DFT results

At the r2SCAN+rVV10 level, the reaction GaBr* + F* + SiBr4(g) → GaBr2* + SiFBr3(g) at a top Ga atom (originally bonded to 5 F) on five-coordinate site of GaF3(01-12) (surface unit cell of 2.01 nm²) (remark: not checked against measurements; a state may be metastable) shows a reaction energy of the ligand's uptake of -0.39 eV.
At the HSE06-D3(BJ)//r2SCAN+rVV10 level, the reaction Hf(C2H5)3* + F* + Zn(C2H5)2(g) → Hf(C2H5)4* + ZnF(C2H5)(g) at a top Hf atom (originally bonded to 6 F; already out on the surface, 6.3 Å from its lattice site) on fluorinated (-111)-oriented slab of monoclinic HfO2 with 18.3 × 10¹⁴ fluorine atoms per cm² (on a reconstructed surface, cell area 1.31 nm²) (remark: not checked against measurements; includes a rearrangement of the surface; the surface has many rebuilt forms, and lower ones may exist; the surface is metastable, as it has a lower form) shows a reaction energy of the ligand's uptake of 1.78 eV.
At the ωB97M-V//r2SCAN+rVV10 level, the reaction Al(CF3COO)2* + F* + CF3COOH(g) → Al(CF3COO)3* + HF(g) at a top Al atom (originally bonded to 6 F) on α-AlF3(01-12) at its sixfold site (1.92 nm² cell) (remark: not checked against measurements; a state may be metastable) shows a reaction energy of the ligand's uptake of 0.77 eV.